Relaxed structures from a DFT study of a Si dangling bond (backed by two Si and one O) near the interface of HfO2 on Si(001)

They can include metastable forms and reference structures, such as a clean host or a free molecule. Learned potentials proposed many of the starting structures, and made any amorphous part.

A reaction's end (H6Hf39O91Si104), relaxed in r2SCAN:
240
Lattice="10.8885 0 0 0 10.8885 0 -0.3885 -0.5417 31.6355" pbc="T T T"
O 1.329 4.151 0.24
O 1.399 9.343 0.171
Si 7.811 8.389 0.344
Si 0.211 10.451 0.427
Si 2.49 3.006 0.487
Si 5.575 10.748 0.494
Si 6.039 4.656 0.703
Si 0.071 5.127 0.655
Si 2.45 8.212 0.701
Si 7.726 2.988 0.85
Si 1.33 1.271 1.676
Si 6.819 6.676 1.728
Si 9.438 9.42 1.756
Si 4.071 9.462 1.832
Si 4.1 3.97 1.901
Si 6.719 1.246 1.999
Si 9.483 3.958 2.017
Si 1.239 6.691 1.968
Si 5.415 8.018 3.138
Si 2.666 -0.05 3.152
Si -0.012 2.531 3.209
Si 2.713 5.358 3.233
Si 10.738 8.08 3.231
Si 8.159 10.769 3.22
Si 5.322 2.575 3.331
Si 8.139 5.423 3.265
Si 6.755 9.398 4.532
Si 1.268 9.47 4.521
Si 3.963 1.234 4.647
Si 9.486 1.242 4.597
Si 1.326 3.961 4.551
Si 6.726 4.018 4.576
Si 4.032 6.74 4.579
Si 9.458 6.74 4.659
Si 8.098 2.635 5.915
Si -0.042 5.335 5.923
Si 2.629 8.099 5.897
Si 5.379 10.753 5.918
Si 2.631 2.63 5.978
Si 5.363 5.365 5.952
Si 8.074 8.092 5.971
Si -0.071 10.785 5.958
Si 1.256 1.28 7.317
Si 6.721 1.266 7.28
Si 3.996 4.004 7.322
Si 9.453 3.998 7.276
Si 1.288 6.722 7.293
Si 6.711 6.734 7.312
Si 3.99 9.432 7.281
Si 9.435 9.447 7.327
Si 2.633 -0.084 8.632
Si 8.09 5.367 8.626
Si 8.065 -0.078 8.68
Si -0.103 2.649 8.662
Si 5.358 2.626 8.66
Si 2.63 5.367 8.685
Si -0.097 8.07 8.663
Si 5.327 8.078 8.659
Si 3.955 1.275 10.014
Si 9.422 1.308 10.024
Si 1.243 4.004 10.043
Si 6.725 4.029 9.985
Si 3.992 6.73 10.048
Si 9.421 6.709 10.027
Si 6.663 9.448 10.028
Si 1.275 9.455 9.995
Si -0.075 -0.052 11.343
Si 5.283 -0.079 11.391
Si 2.602 2.631 11.397
Si 8.072 2.703 11.361
Si 5.359 5.348 11.382
Si -0.113 5.367 11.415
Si 8.003 8.043 11.363
Si 2.615 8.107 11.377
Si 6.621 1.393 12.641
Si 9.396 9.461 12.59
Si 3.98 3.997 12.733
Si 1.28 6.74 12.738
Si 1.241 1.287 12.797
Si 9.408 4.025 12.804
Si 6.668 6.691 12.808
Si 3.924 9.451 12.799
Si 8.018 0.003 13.815
Si -0.166 8.124 13.969
Si 5.306 2.666 14.148
Si 2.677 5.377 14.099
Si 5.256 8.046 14.144
Si 2.579 -0.063 14.206
Si -0.088 2.689 14.17
Si 8.029 5.336 14.215
Si 6.698 9.567 15.164
Si 9.263 1.294 15.295
Si 9.482 6.753 15.416
Si 1.141 9.402 15.449
Si 1.327 4.07 15.52
Si 3.981 1.29 15.58
Si 6.616 4.004 15.627
Si 3.942 6.698 15.638
Si 8.122 8.323 16.453
Si 10.335 10.586 16.569
Si 0.345 5.85 16.714
Si 2 7.591 16.661
Si 5.566 -0.029 16.759
Si 7.71 2.269 16.788
Si 2.913 2.948 16.903
Si 5.143 5.19 17.115
O 9.185 9.473 17.215
O 6.672 1.075 17.329
O 6.989 7.642 17.36
O 4.028 4.007 17.583
O 10.554 0.451 18.021
H 8.42 2.803 17.975
O 4.992 9.895 17.978
H 2.178 8.01 18.068
O -0.04 5.424 18.224
O 2.324 2.328 18.297
O 5.7 5.771 18.544
Hf 5.924 8.023 19.026
Hf 9.169 10.283 19.298
O 7.64 9.051 19.417
Hf 0.938 1.439 19.467
O 1.618 10.329 19.546
O 3.856 7.921 19.578
Hf 3.624 10.036 19.711
O 10.512 2.876 19.781
O 8.527 6.205 19.846
O 8.027 0.948 19.896
O 4.294 1.091 19.945
O 5.917 3.066 20.042
Hf 10.051 4.9 19.958
Hf 3.893 3.201 20.221
O 10.045 8.794 20.289
O 2.415 4.587 20.485
Hf 6.761 4.994 20.457
O 8.442 3.827 20.665
O 6.457 7.165 20.745
O 5.407 9.75 20.654
O 10.425 0.422 20.781
Hf 6.2 0.894 20.81
O 2.031 2.004 21.078
O 4.742 5.109 21.063
Hf 3.266 6.659 21.133
Hf 8.317 7.902 21.162
Hf 9.135 2.056 21.385
O 0.272 5.335 21.531
Hf 0.792 9.626 21.47
O 1.445 7.693 21.575
O 2.885 10.116 21.642
O 7.507 10.012 21.902
O 7.23 2.002 22.206
O 3.992 2.925 22.26
Hf 1.586 3.863 22.281
O 4.342 7.71 22.336
O 9.048 6.403 22.412
O 10.599 2.88 22.545
O 6.814 4.981 22.514
O 5.163 0.518 22.671
Hf 3.125 0.919 22.751
O 10.083 8.794 22.823
Hf 5.602 9.164 22.779
O 2.95 5.491 22.928
Hf 0.069 6.821 22.99
Hf 4.928 4.591 23.244
O 7.335 8.045 23.228
O 1 -0.211 23.268
O 9.164 0.828 23.379
O 1.963 2.313 23.686
Hf 8.537 9.83 23.711
O 0.768 5.104 24.045
Hf 7.733 6.091 24.009
Hf 0.131 1.532 24.075
Hf 6.681 1.573 24.114
O 1.538 7.798 24.34
O 3.222 -0.202 24.503
O 5.898 3.336 24.487
O 5.628 6.073 24.516
O 6.596 10.438 24.472
O 9.84 6.731 24.831
O 4.891 8.644 24.78
Hf 2.527 6.057 24.939
O 3.559 4.317 25.078
O 8.432 4.512 25.196
Hf 1.575 9.644 25.245
O 0.105 2.913 25.517
O 5.032 1.402 25.607
O 8.813 9.703 25.693
O 0.627 0.45 25.79
O 7.91 1.623 25.758
Hf 10.397 4.862 25.75
O 7.552 7.129 25.828
Hf 4.734 10.339 25.906
Hf 5.583 7.302 26.145
Hf 4.288 3.077 26.411
O 1.292 5.69 26.507
O 3.551 6.862 26.521
Hf 9.309 7.841 26.559
Hf 7.643 3.443 26.848
O 0.261 8.755 26.759
O 2.995 9.512 26.766
O 5.794 4.389 26.927
O 6.187 9.307 27.043
Hf 7.895 0.012 27.259
Hf 0.35 1.889 27.336
O 2.332 2.757 27.282
O 9.643 3.451 27.342
O 9.795 6.063 27.5
O 9.718 0.537 27.884
O 4.404 0.386 27.983
O 6.969 1.86 27.988
Hf 2.137 6.659 28.091
O 6.068 6.876 28.15
O 8.735 8.951 28.212
O 1.343 0.242 28.534
O 4.528 3.017 28.576
O 7.714 4.471 28.72
O 3.512 5.334 28.743
Hf -0.163 9.775 28.682
Hf 3.043 9.945 28.724
Hf 5.687 5.005 28.948
Hf 9.926 4.664 29.02
O 1.599 8.464 28.984
O 6.896 -0.263 29.144
O 0.386 2.984 29.091
Hf 2.364 3.611 29.127
O 1.04 5.373 29.161
Hf 6.569 8.617 29.178
Hf 5.523 1.326 29.3
O 4.483 8.711 29.367
H 4.6 7.408 30.1
O 7.785 7.515 30.442
O 5.051 6.578 30.505
O 2.756 2.34 30.636
O 10.208 10.192 30.554
O 5.502 4.024 30.715
O 4.688 0.223 30.86
H 7.59 2.077 31.039
O 9.753 5.02 30.971
H 2.609 6.957 31.143
H 4.473 6.26 31.206
O 6.28 9.061 31.566

A reaction's end (H6Hf39O91Si104), relaxed in r2SCAN:
240
Lattice="10.8885 0 0 0 10.8885 0 -0.3885 -0.5417 31.6355" pbc="T T T"
O 1.328 9.423 0.195
O 1.118 4.001 0.31
Si 7.659 8.368 0.382
Si 0.129 10.521 0.418
Si 2.386 2.971 0.532
Si 5.415 10.727 0.451
Si 7.531 3.149 0.737
Si 10.874 5.13 0.652
Si 2.407 8.325 0.72
Si 5.923 4.927 0.75
Si 1.228 1.289 1.74
Si 9.339 9.456 1.702
Si 6.591 1.331 1.868
Si 4.019 4.029 1.876
Si 1.194 6.723 1.91
Si 6.735 6.779 1.911
Si 3.976 9.536 1.916
Si 9.33 4.021 1.98
Si 8.047 -0.041 3.13
Si 2.566 0.003 3.217
Si 10.747 2.595 3.191
Si 2.64 5.406 3.218
Si 5.308 8.107 3.236
Si 10.672 8.117 3.175
Si 5.246 2.634 3.293
Si 8.069 5.461 3.332
Si 1.235 4.016 4.528
Si 1.178 9.486 4.529
Si 6.691 9.498 4.539
Si 3.904 1.303 4.648
Si 9.377 1.282 4.567
Si 6.644 4.042 4.592
Si 3.932 6.771 4.609
Si 9.425 6.795 4.659
Si 5.314 -0.063 5.932
Si 10.726 -0.063 5.935
Si 8.024 2.668 5.922
Si 10.794 5.386 5.932
Si 2.543 8.134 5.92
Si 8.021 8.156 5.95
Si 2.556 2.691 5.961
Si 5.288 5.4 5.96
Si 1.19 1.317 7.289
Si 6.659 1.313 7.302
Si 3.924 4.045 7.328
Si 9.396 4.036 7.267
Si 1.228 6.757 7.32
Si 6.66 6.781 7.289
Si 3.931 9.476 7.275
Si 9.374 9.49 7.329
Si 2.573 -0.04 8.618
Si 10.735 2.685 8.649
Si 8.038 5.412 8.613
Si 5.279 8.118 8.646
Si 8.01 -0.04 8.686
Si 5.296 2.672 8.668
Si 2.578 5.405 8.7
Si 10.733 8.114 8.671
Si 3.903 1.307 10.011
Si 9.382 1.341 10.019
Si 1.196 4.029 10.041
Si 6.68 4.071 9.978
Si 9.371 6.741 10.027
Si 3.956 6.766 10.045
Si 1.232 9.492 9.992
Si 6.617 9.477 10.026
Si -0.112 -0.018 11.341
Si 8.035 2.74 11.349
Si 5.242 -0.048 11.384
Si 2.559 2.662 11.399
Si 5.325 5.385 11.381
Si 10.736 5.397 11.409
Si 2.581 8.142 11.369
Si 7.961 8.075 11.364
Si 6.595 1.419 12.628
Si 9.368 9.486 12.586
Si 3.952 4.022 12.726
Si 1.255 6.762 12.726
Si 1.208 1.313 12.799
Si 9.378 4.05 12.799
Si 6.638 6.718 12.811
Si 3.896 9.476 12.794
Si 7.999 0.035 13.809
Si 10.702 8.141 13.958
Si 5.284 2.686 14.136
Si 2.659 5.404 14.094
Si 5.233 8.075 14.144
Si 2.556 -0.039 14.197
Si -0.115 2.716 14.171
Si 8.008 5.36 14.21
Si 6.693 9.587 15.154
Si 9.248 1.313 15.302
Si 9.479 6.761 15.41
Si 1.131 9.413 15.432
Si 1.321 4.085 15.515
Si 3.972 1.298 15.568
Si 6.604 4.015 15.612
Si 3.931 6.717 15.638
Si 8.123 8.336 16.435
Si 10.336 10.596 16.556
Si 0.347 5.861 16.712
Si 1.992 7.612 16.66
Si 5.56 -0.021 16.751
Si 7.691 2.285 16.792
Si 2.917 2.957 16.892
Si 5.146 5.198 17.103
O 9.19 9.479 17.199
O 6.646 1.099 17.331
O 6.988 7.645 17.33
O 4.033 4.014 17.571
O 10.589 0.431 18.016
H 8.394 2.83 17.979
O 5.003 9.886 17.961
H 2.17 8.041 18.065
O -0.016 5.416 18.222
O 2.349 2.319 18.285
O 5.731 5.76 18.528
Hf 5.965 8.008 19.023
Hf 9.224 10.237 19.299
O 7.703 9.001 19.4
Hf 0.987 1.403 19.459
O 1.661 10.297 19.54
O 3.898 7.891 19.571
Hf 3.665 10.004 19.703
O 10.57 2.848 19.781
O 8.568 6.165 19.836
O 8.082 0.907 19.867
O 4.325 1.063 19.922
O 5.966 3.022 20.015
Hf 10.102 4.87 19.96
Hf 3.937 3.171 20.202
O 10.101 8.751 20.302
Hf 6.817 4.966 20.427
O 2.47 4.559 20.475
O 8.493 3.787 20.643
O 5.473 9.727 20.619
O 6.504 7.139 20.733
O 10.477 0.386 20.78
Hf 6.245 0.889 20.761
O 4.804 5.064 21.041
O 2.08 1.973 21.067
Hf 3.328 6.62 21.128
Hf 8.366 7.862 21.163
Hf 9.2 2.021 21.37
O 0.334 5.293 21.531
Hf 0.848 9.589 21.476
O 1.511 7.656 21.572
O 2.943 10.082 21.635
O 7.599 9.93 21.884
O 7.3 1.95 22.159
O 4.051 2.882 22.237
Hf 1.644 3.819 22.271
O 4.407 7.672 22.324
O 9.124 6.37 22.406
O 6.891 4.982 22.472
O 5.237 0.482 22.639
O -0.238 2.836 22.555
Hf 3.191 0.885 22.741
Hf 5.677 9.126 22.749
O 10.167 8.757 22.847
O 3.029 5.429 22.923
Hf 0.145 6.781 22.991
Hf 5.025 4.532 23.217
O 7.399 7.987 23.234
O 1.062 -0.236 23.263
O 9.205 0.791 23.398
O 2.026 2.275 23.675
Hf 8.604 9.776 23.712
O 0.844 5.05 24.039
Hf 7.819 6.032 24.008
Hf 0.2 1.491 24.089
Hf 6.775 1.512 24.069
O 1.626 7.739 24.335
O 6.069 3.294 24.362
O 6.653 10.379 24.448
O 3.292 -0.231 24.489
O 5.706 6.015 24.507
O 4.949 8.623 24.743
O 9.916 6.671 24.824
Hf 2.609 5.989 24.919
O 3.666 4.23 25.1
O 8.526 4.44 25.198
Hf 1.654 9.589 25.261
O 0.243 2.871 25.545
O 5.084 1.406 25.57
O 8.861 9.637 25.698
O 0.72 0.412 25.796
O 7.975 1.521 25.758
Hf 10.489 4.81 25.753
O 7.63 7.072 25.83
Hf 4.794 10.323 25.876
Hf 5.651 7.289 26.085
O 3.632 6.862 26.447
Hf 4.294 3 26.475
O 1.385 5.66 26.506
Hf 9.399 7.788 26.556
O 0.35 8.709 26.729
Hf 7.757 3.294 26.814
O 3.064 9.509 26.776
O 5.89 4.171 26.912
O 6.219 9.228 27.043
Hf 8.002 -0.114 27.306
O 9.733 3.385 27.343
Hf 0.468 1.842 27.37
O 2.468 2.706 27.401
O 9.858 5.999 27.48
O 4.483 0.371 27.931
O 9.811 0.499 27.87
O 7.087 1.718 28.016
Hf 2.287 6.661 28.056
O 6.086 6.752 28.102
O 8.886 8.899 28.212
O 1.417 0.222 28.54
O 3.647 5.285 28.59
O 7.794 4.354 28.729
Hf -0.08 9.728 28.699
Hf 3.116 9.942 28.779
O 4.721 2.975 28.87
Hf 5.829 4.906 28.863
Hf 10.022 4.638 29.003
O 1.648 8.469 28.984
O 0.472 3.006 29.104
O 1.125 5.419 29.146
O 6.949 -0.429 29.187
Hf 6.388 8.498 29.172
Hf 5.63 1.177 29.288
Hf 2.432 3.632 29.275
O 4.414 8.511 29.275
O 7.501 7.354 30.486
O 10.196 10.261 30.526
O 4.498 0.009 30.689
O 2.64 2.21 30.696
O 5.373 4.927 30.838
H 7.384 2.266 30.905
O 9.764 5.063 30.927
H 3.799 5.157 30.961
H 2.313 5.693 30.997
O 2.848 4.892 31.106
H 2.685 7.291 31.117
O 6.116 9.012 31.603

A reaction's end (H6Hf39O91Si104), relaxed in r2SCAN:
240
Lattice="10.8885 0 0 0 10.8885 0 -0.3885 -0.5417 31.6355" pbc="T T T"
O 1.431 9.412 0.158
O 1.239 4.151 0.268
Si 7.694 8.408 0.399
Si 0.222 10.508 0.409
Si 5.458 10.768 0.486
Si 2.439 3.063 0.554
Si 0.008 5.17 0.643
Si 7.505 3.192 0.749
Si 5.876 4.978 0.72
Si 2.489 8.264 0.662
Si 1.273 1.328 1.709
Si 9.394 9.488 1.702
Si 6.623 1.365 1.899
Si 4.025 4.105 1.919
Si 1.2 6.767 1.9
Si 6.739 6.806 1.891
Si 3.993 9.544 1.896
Si 9.351 4.031 1.954
Si 8.087 -0.013 3.137
Si 2.599 0.032 3.195
Si 10.769 2.612 3.174
Si 2.626 5.459 3.24
Si 5.332 8.141 3.23
Si 10.698 8.151 3.185
Si 5.265 2.676 3.3
Si 8.092 5.487 3.302
Si 1.242 4.038 4.529
Si 1.205 9.528 4.524
Si 6.718 9.523 4.536
Si 3.921 1.333 4.642
Si 9.409 1.309 4.571
Si 6.67 4.081 4.587
Si 3.952 6.813 4.611
Si 9.437 6.818 4.649
Si 5.335 -0.035 5.924
Si 10.749 -0.037 5.939
Si 8.043 2.697 5.917
Si 10.8 5.409 5.93
Si 2.563 8.171 5.921
Si 8.039 8.176 5.948
Si 2.567 2.713 5.959
Si 5.304 5.43 5.956
Si 1.206 1.342 7.295
Si 6.678 1.338 7.297
Si 3.94 4.068 7.321
Si 9.408 4.061 7.271
Si 1.242 6.782 7.31
Si 6.674 6.806 7.29
Si 3.95 9.507 7.275
Si 9.392 9.511 7.326
Si 2.588 -0.017 8.622
Si 8.047 5.433 8.615
Si 5.291 8.142 8.646
Si 8.024 -0.02 8.682
Si 5.309 2.693 8.664
Si 10.746 2.707 8.651
Si 2.59 5.427 8.693
Si 10.746 8.133 8.669
Si 3.917 1.328 10.013
Si 9.393 1.359 10.019
Si 1.209 4.051 10.04
Si 6.69 4.089 9.979
Si 3.967 6.785 10.042
Si 9.383 6.76 10.027
Si 1.245 9.509 9.991
Si 6.63 9.497 10.026
Si -0.104 -0.003 11.341
Si 8.042 2.754 11.35
Si 5.251 -0.032 11.385
Si 2.568 2.68 11.399
Si 5.331 5.401 11.381
Si 10.745 5.412 11.41
Si 7.97 8.091 11.364
Si 2.589 8.156 11.37
Si 6.602 1.432 12.63
Si 9.377 9.499 12.587
Si 3.959 4.037 12.73
Si 1.263 6.775 12.728
Si 1.216 1.328 12.798
Si 9.386 4.062 12.799
Si 6.646 6.731 12.812
Si 3.904 9.49 12.794
Si 8.004 0.045 13.81
Si 10.706 8.151 13.96
Si 5.288 2.697 14.139
Si 2.663 5.415 14.099
Si 5.236 8.084 14.145
Si 2.56 -0.029 14.197
Si -0.11 2.726 14.173
Si 8.013 5.369 14.211
Si 6.695 9.596 15.154
Si 9.251 1.321 15.304
Si 9.482 6.768 15.412
Si 1.134 9.421 15.433
Si 1.324 4.094 15.52
Si 3.975 1.306 15.571
Si 6.609 4.022 15.615
Si 3.935 6.726 15.643
Si 8.119 8.338 16.434
Si 10.334 10.599 16.555
Si 0.348 5.868 16.72
Si 1.995 7.62 16.663
Si 5.561 -0.018 16.752
Si 7.693 2.288 16.794
Si 2.918 2.962 16.897
Si 5.149 5.201 17.107
O 9.187 9.481 17.199
O 6.647 1.101 17.334
O 6.984 7.647 17.33
O 4.035 4.019 17.577
O 10.584 0.43 18.017
H 8.393 2.83 17.985
O 5.002 9.886 17.961
H 2.17 8.054 18.066
O -0.015 5.419 18.23
O 2.353 2.324 18.294
O 5.736 5.757 18.535
Hf 5.963 7.998 19.029
Hf 9.22 10.228 19.297
O 7.702 8.988 19.405
Hf 0.983 1.396 19.457
O 1.655 10.288 19.534
O 3.893 7.879 19.572
Hf 3.659 9.99 19.696
O 10.561 2.837 19.778
O 8.564 6.153 19.841
O 8.073 0.892 19.872
O 4.314 1.052 19.927
O 5.956 3.011 20.019
Hf 10.099 4.858 19.963
Hf 3.925 3.162 20.197
O 10.099 8.739 20.297
Hf 6.81 4.955 20.434
O 2.459 4.549 20.481
O 8.486 3.776 20.645
O 5.467 9.715 20.616
O 6.502 7.131 20.743
O 10.472 0.375 20.777
Hf 6.234 0.88 20.761
O 4.793 5.055 21.042
O 2.07 1.96 21.067
Hf 3.314 6.606 21.129
Hf 8.368 7.846 21.166
Hf 9.192 2.009 21.369
O 0.327 5.275 21.54
Hf 0.84 9.573 21.468
O 1.498 7.641 21.575
O 2.933 10.066 21.627
O 7.588 9.907 21.889
O 7.292 1.939 22.161
O 4.032 2.875 22.235
Hf 1.644 3.805 22.281
O 4.397 7.659 22.321
O 9.114 6.348 22.413
O 6.877 4.958 22.481
O 5.229 0.469 22.634
O -0.243 2.822 22.552
Hf 3.185 0.868 22.733
Hf 5.672 9.103 22.746
O 10.154 8.735 22.843
O 3.015 5.425 22.933
Hf 0.137 6.759 22.997
Hf 5.003 4.524 23.218
O 7.393 7.968 23.246
O 1.048 -0.263 23.261
O 9.198 0.769 23.388
O 2.019 2.25 23.676
Hf 8.597 9.756 23.709
Hf 7.804 6.012 24.013
Hf 0.188 1.473 24.08
Hf 6.763 1.493 24.068
O 0.838 5.035 24.055
O 1.615 7.715 24.341
O 6.022 3.264 24.371
O 6.629 10.357 24.447
O 3.284 -0.259 24.475
O 5.688 5.994 24.511
O 4.94 8.576 24.747
O 9.902 6.653 24.832
Hf 2.598 5.975 24.953
O 3.643 4.218 25.099
O 8.521 4.416 25.19
Hf 1.631 9.568 25.241
O 0.226 2.849 25.535
O 5.089 1.364 25.567
O 7.971 1.504 25.744
O 8.825 9.603 25.693
O 0.702 0.39 25.785
Hf 10.482 4.789 25.758
O 7.61 7.026 25.854
Hf 4.792 10.284 25.857
Hf 5.633 7.25 26.109
Hf 4.321 2.977 26.444
O 1.377 5.631 26.538
O 3.619 6.818 26.511
Hf 9.38 7.758 26.56
O 0.309 8.707 26.711
O 3.052 9.474 26.747
Hf 7.747 3.284 26.81
O 5.889 4.184 26.879
O 6.182 9.187 27.056
Hf 7.987 -0.132 27.293
O 9.727 3.351 27.337
Hf 0.434 1.804 27.355
O 2.454 2.665 27.364
O 9.856 5.971 27.496
O 4.481 0.324 27.925
O 9.799 0.458 27.866
O 7.089 1.705 28.001
Hf 2.266 6.6 28.136
O 6.047 6.747 28.147
O 8.844 8.889 28.202
O 1.404 0.19 28.542
O 7.788 4.329 28.71
O 3.626 5.236 28.671
Hf -0.11 9.681 28.709
Hf 3.081 9.92 28.712
O 4.703 2.937 28.757
Hf 5.811 4.876 28.866
O 1.643 8.445 28.931
Hf 10.014 4.58 29.007
O 0.465 2.926 29.101
O 6.939 -0.435 29.169
Hf 2.437 3.584 29.182
O 1.123 5.31 29.164
Hf 6.384 8.497 29.193
Hf 5.621 1.166 29.275
O 4.395 8.534 29.393
H 9.845 7.598 29.998
H -0.303 7.498 30.068
O 7.54 7.399 30.497
O 10.243 10.274 30.536
H 3.571 7.502 30.61
O 4.564 0.093 30.746
O 2.768 2.381 30.738
O 5.406 4.853 30.793
H 7.327 2.288 30.913
O 9.733 5.021 30.92
O 2.864 6.974 31.043
O 6.157 9.054 31.62

A reaction's end (H6Hf39O91Si104), relaxed in r2SCAN:
240
Lattice="10.8885 0 0 0 10.8885 0 -0.3885 -0.5417 31.6355" pbc="T T T"
O 1.327 9.423 0.196
O 1.118 4 0.31
Si 7.659 8.368 0.382
Si 0.129 10.521 0.418
Si 2.386 2.971 0.532
Si 5.416 10.728 0.451
Si 7.531 3.148 0.738
Si 10.874 5.13 0.652
Si 2.407 8.326 0.721
Si 5.924 4.927 0.75
Si 1.228 1.289 1.74
Si 9.339 9.456 1.702
Si 6.592 1.331 1.869
Si 4.019 4.029 1.877
Si 1.194 6.723 1.911
Si 6.735 6.778 1.911
Si 3.977 9.536 1.917
Si 9.33 4.021 1.981
Si 8.047 -0.042 3.131
Si 2.566 0.003 3.217
Si 10.747 2.594 3.191
Si 2.64 5.405 3.219
Si 5.308 8.107 3.236
Si 10.672 8.117 3.175
Si 5.246 2.633 3.293
Si 8.069 5.461 3.332
Si 1.235 4.016 4.528
Si 1.178 9.486 4.529
Si 6.691 9.498 4.539
Si 3.904 1.303 4.649
Si 9.378 1.282 4.568
Si 6.644 4.042 4.592
Si 3.932 6.771 4.61
Si 9.425 6.795 4.659
Si 5.314 -0.064 5.933
Si 10.726 -0.064 5.935
Si 8.024 2.668 5.922
Si 10.794 5.386 5.933
Si 2.543 8.134 5.921
Si 2.556 2.691 5.962
Si 5.288 5.4 5.96
Si 8.021 8.155 5.95
Si 1.19 1.316 7.289
Si 6.66 1.312 7.302
Si 3.924 4.044 7.328
Si 9.396 4.036 7.268
Si 1.228 6.756 7.32
Si 6.66 6.78 7.289
Si 3.931 9.475 7.276
Si 9.375 9.489 7.33
Si 2.574 -0.041 8.619
Si 10.735 2.685 8.649
Si 8.038 5.412 8.613
Si 5.279 8.117 8.647
Si 8.01 -0.041 8.686
Si 5.296 2.672 8.668
Si 2.578 5.405 8.701
Si 10.733 8.113 8.671
Si 3.903 1.306 10.012
Si 9.383 1.341 10.019
Si 1.197 4.029 10.041
Si 6.681 4.071 9.979
Si 9.372 6.741 10.027
Si 3.957 6.765 10.046
Si 1.233 9.491 9.992
Si 6.618 9.476 10.026
Si -0.112 -0.019 11.341
Si 8.035 2.739 11.35
Si 5.242 -0.049 11.384
Si 2.559 2.661 11.399
Si 5.325 5.385 11.382
Si 10.736 5.396 11.409
Si 2.582 8.141 11.37
Si 7.961 8.074 11.364
Si 6.595 1.418 12.628
Si 9.368 9.485 12.586
Si 3.953 4.022 12.727
Si 1.255 6.761 12.726
Si 1.208 1.313 12.799
Si 9.379 4.049 12.799
Si 6.639 6.717 12.812
Si 3.897 9.476 12.794
Si 7.999 0.035 13.809
Si 10.703 8.141 13.958
Si 5.285 2.686 14.136
Si 2.659 5.404 14.094
Si 5.233 8.074 14.145
Si 2.557 -0.04 14.197
Si -0.114 2.716 14.171
Si 8.009 5.359 14.21
Si 6.693 9.587 15.154
Si 9.248 1.312 15.301
Si 9.479 6.761 15.41
Si 1.131 9.412 15.432
Si 1.322 4.085 15.515
Si 3.973 1.298 15.568
Si 6.605 4.014 15.613
Si 3.931 6.717 15.638
Si 8.124 8.336 16.435
Si 10.337 10.596 16.556
Si 0.347 5.861 16.712
Si 1.993 7.611 16.66
Si 5.561 -0.021 16.751
Si 7.693 2.284 16.791
Si 2.917 2.956 16.892
Si 5.147 5.198 17.103
O 9.19 9.479 17.199
O 6.647 1.097 17.331
O 6.989 7.645 17.33
O 4.034 4.014 17.571
O 10.589 0.431 18.016
H 8.397 2.827 17.979
O 5.003 9.886 17.961
H 2.17 8.04 18.065
O -0.015 5.416 18.221
O 2.349 2.319 18.285
O 5.731 5.76 18.528
Hf 5.965 8.008 19.023
Hf 9.224 10.238 19.299
O 7.702 9.002 19.4
Hf 0.987 1.404 19.459
O 1.661 10.297 19.54
O 3.898 7.891 19.571
Hf 3.665 10.004 19.702
O 10.57 2.848 19.781
O 8.568 6.166 19.836
O 8.081 0.907 19.868
O 4.325 1.063 19.922
O 5.966 3.022 20.015
Hf 10.101 4.871 19.96
Hf 3.937 3.172 20.201
O 10.101 8.752 20.301
Hf 6.817 4.966 20.427
O 2.469 4.559 20.475
O 8.493 3.787 20.642
O 5.473 9.727 20.619
O 6.504 7.14 20.733
O 10.477 0.386 20.78
Hf 6.245 0.888 20.761
O 4.803 5.064 21.041
O 2.081 1.973 21.067
Hf 3.327 6.62 21.127
Hf 8.366 7.862 21.162
Hf 9.2 2.021 21.37
O 0.334 5.294 21.53
Hf 0.848 9.59 21.476
O 1.511 7.657 21.572
O 2.943 10.082 21.634
O 7.599 9.931 21.885
O 7.3 1.951 22.159
O 4.051 2.882 22.237
Hf 1.644 3.82 22.271
O 4.406 7.672 22.323
O 9.124 6.37 22.406
O 6.891 4.982 22.472
O 5.237 0.482 22.639
O -0.238 2.836 22.555
Hf 3.191 0.886 22.741
Hf 5.677 9.127 22.749
O 10.167 8.758 22.847
O 3.028 5.429 22.923
Hf 0.145 6.781 22.99
Hf 5.024 4.532 23.217
O 7.399 7.987 23.234
O 1.061 -0.236 23.263
O 9.205 0.792 23.397
O 2.026 2.275 23.674
Hf 8.604 9.777 23.711
O 0.844 5.051 24.039
Hf 7.819 6.032 24.008
Hf 0.199 1.491 24.089
Hf 6.775 1.512 24.069
O 1.625 7.739 24.334
O 6.069 3.295 24.362
O 6.652 10.38 24.448
O 3.292 -0.23 24.489
O 5.705 6.015 24.507
O 4.949 8.623 24.743
O 9.916 6.672 24.824
Hf 2.608 5.989 24.919
O 3.666 4.23 25.1
O 8.526 4.44 25.198
Hf 1.654 9.589 25.26
O 0.243 2.872 25.544
O 5.083 1.407 25.57
O 8.861 9.637 25.698
O 0.72 0.413 25.796
O 7.975 1.522 25.758
Hf 10.489 4.81 25.752
O 7.63 7.073 25.83
Hf 4.794 10.323 25.876
Hf 5.65 7.289 26.084
O 3.631 6.862 26.447
Hf 4.294 3 26.476
O 1.385 5.66 26.505
Hf 9.399 7.789 26.555
O 0.349 8.709 26.728
Hf 7.757 3.295 26.814
O 3.064 9.509 26.776
O 5.89 4.172 26.912
O 6.219 9.228 27.043
Hf 8.002 -0.113 27.306
O 9.733 3.386 27.343
Hf 0.468 1.842 27.37
O 2.467 2.707 27.401
O 9.858 6 27.48
O 4.483 0.371 27.931
O 9.811 0.5 27.87
O 7.087 1.719 28.016
Hf 2.287 6.662 28.055
O 6.086 6.752 28.102
O 8.886 8.899 28.212
O 1.416 0.223 28.54
O 3.647 5.285 28.589
O 7.793 4.355 28.728
Hf -0.081 9.728 28.699
Hf 3.116 9.942 28.777
O 4.721 2.976 28.869
Hf 5.829 4.907 28.863
Hf 10.023 4.638 29.003
O 1.647 8.469 28.983
O 0.472 3.007 29.104
O 1.124 5.419 29.145
O 6.949 -0.428 29.186
Hf 6.388 8.499 29.172
Hf 5.629 1.178 29.287
Hf 2.432 3.633 29.275
O 4.414 8.513 29.276
O 7.501 7.355 30.486
O 10.196 10.261 30.526
O 4.5 0.011 30.69
O 2.64 2.211 30.696
O 5.372 4.925 30.838
H 7.385 2.265 30.906
O 9.763 5.062 30.927
H 3.799 5.154 30.962
H 2.317 5.696 31.001
O 2.848 4.892 31.106
H 2.685 7.291 31.118
O 6.116 9.013 31.604
